r²SCAN+rVV10 predicts that the reaction Mg-O-H* + SiCl4 → Mg-O-SiCl3* + HCl (next cycle's ligand exchange; following O-H* + MgCp2 → O-Mg(C5H5)* + CpH and then O-Mg(C5H5)* + H2O → O-Mg(OH)* + CpH; the grafted Mg is bonded to two O and one OH of the surface) on SiO2(101) (α-cristobalite, 4.9 single silanols/nm²) (1.63 nm² surface cell) (remark: the starting surface has a lower form) has a highest occupied level of the slab (before the step, relative to vacuum) of -7.20 eV, a lowest unoccupied level of the slab (before the step, relative to vacuum) of -1.58 eV, a highest occupied level of the slab (after the step, with any gaseous product gone, relative to vacuum) of -7.60 eV and a lowest unoccupied level of the slab (after the step, with any gaseous product gone, relative to vacuum) of -1.76 eV.
r²SCAN+rVV10 predicts that the reaction O-H* + O-SiH(NMe2)2* → (O)2SiH(NMe2)* + HNMe2 (later ligand exchange; following O-H* + SiH(NMe2)3 → O-SiH(NMe2)2* + HNMe2; the grafted Si is bonded to one O of the surface) on OH/H-terminated Si(100)-(2×1) (one of each per dimer, all OH on the same side of the dimer row) (1.18 nm² surface cell) (remark: its k-points omit Γ, so the gap may be too wide) has a highest occupied level of the slab (before the step, relative to vacuum) of -4.54 eV and a lowest unoccupied level of the slab (before the step, relative to vacuum) of -3.00 eV.
r²SCAN+rVV10 predicts that the etch step CH2F2(g) → CH2F (on 1 La and 1 O) + F (on 3 La), with the surface's La-O formed (CH2F2 breaking its C-F bond) on bare hexagonal La2O3(0001) (1.20 nm² cell) has a highest occupied level of the slab (before the step, relative to vacuum) of -5.80 eV, a lowest unoccupied level of the slab (before the step, relative to vacuum) of -1.34 eV and a change in the cell's outward dipole (at the transition state, from the surface before the step) of 0.06 e Å.
r²SCAN+rVV10 predicts that the reaction O-AlMe(OiPr)* + H2O → O-Al(OH)(OiPr)* + CH4 (co-reactant's ligand exchange; following O-H* + AlMe2(OiPr) → O-AlMe(OiPr)* + CH4; the grafted Al is bonded to two O and one OH of the surface) on hydroxylated monoclinic-phase ZrO2(001) at 7.5 bridging OH per nm² (1.07 nm² surface cell) has a highest occupied level of the slab (before the step, relative to vacuum) of -6.41 eV, a lowest unoccupied level of the slab (before the step, relative to vacuum) of -2.67 eV, a highest occupied level of the slab (after the step, with any gaseous product gone, relative to vacuum) of -6.44 eV and a lowest unoccupied level of the slab (after the step, with any gaseous product gone, relative to vacuum) of -2.12 eV.
r²SCAN+rVV10 predicts that the reaction N2H4(g) → N2H3* + H* (dissociative adsorption; N2H3 goes to the Al atom and H to the N atom) at two top atoms that face each other across a trough (bare Al and bare N) on clean AlN(10-10) (1.23 nm² cell) (remark: its k-points omit Γ, so the gap may be too wide) has a highest occupied level of the slab (before the step, relative to vacuum) of -5.83 eV and a lowest unoccupied level of the slab (before the step, relative to vacuum) of -2.42 eV.
r²SCAN+rVV10 predicts that the etch step (*Ge)2GeF2 + HCl(g) → (*Ge)GeClF2 + *GeH (HCl breaking the Ge-Ge back bond; once the site has reacted with 1 HF) on Ge(111) surface with each topmost Ge atom bonded to one H atom (1.25 nm² supercell) (remark: its k-points omit Γ, so the gap may be too wide) has a highest occupied level of the slab (before the step, relative to vacuum) of -5.20 eV and a lowest unoccupied level of the slab (before the step, relative to vacuum) of -3.65 eV.
r²SCAN+rVV10 gives the etch step *MgCl + HCl(g) → *MgCl-Cl + H (on 1 O) (HCl splitting its H-Cl bond; once the site has reacted with 1 HCl) on unpassivated MgO(100) surface (1.41 nm² supercell) a highest occupied level of the slab (before the step, relative to vacuum) of -6.33 eV and a lowest unoccupied level of the slab (before the step, relative to vacuum) of -2.18 eV.
r²SCAN+rVV10 gives a neutral Sb atom on N's site in AlN (0001) surface, H-covered (three-quarter H coverage of the outermost atoms, 1.00 nm² cell) (remark: includes a rearrangement of the surface; its k-points omit Γ, so the gap may be too wide) a highest occupied level of the slab (with Sb in the second atomic layer, relative to vacuum) of -6.99 eV, a lowest unoccupied level of the slab (with Sb in the second atomic layer, relative to vacuum) of -4.45 eV, a highest occupied level of the slab (with Sb in the fourth atomic layer, relative to vacuum) of -7.50 eV and a lowest unoccupied level of the slab (with Sb in the fourth atomic layer, relative to vacuum) of -4.44 eV.
r²SCAN+rVV10 predicts that the etch step (*N)2(*NH)Si(NH2) + HCl(g) → (*N)(*NH)SiCl(NH2) + *NH (HCl breaking the Si-N back bond (to *N)) on amorphous Si3N4 with 4.3 NH2 and 4.3 NH per nm² (at the Si that starts bonded to N at 1.71, N at 1.71, N at 1.81 and N at 1.85 Å, whose 1.85 Å bond breaks, 1.16 nm² cell) (remark: one patch of a glass that a learned potential made; one site of one small amorphous model; the surface is metastable, as it has a lower form) has a highest occupied level of the slab (before the step, relative to vacuum) of -4.52 eV and a lowest unoccupied level of the slab (before the step, relative to vacuum) of -0.78 eV.